[r²SCAN] Al7BN8 (#8), interstitial palladium (Pd_i), chemically ordered alloy: nearest-neighbour distance dNN of Pd (neighbour: N), charge +4 = 2.05 Å, nearest-neighbour distance dNN of Pd (neighbour: B), charge +2 = 1.96 Å, nearest-neighbour distance dNN of Pd (neighbour: B), charge +1 = 1.92 Å, nearest-neighbour distance dNN of Pd (neighbour: B), charge 0 = 1.88 Å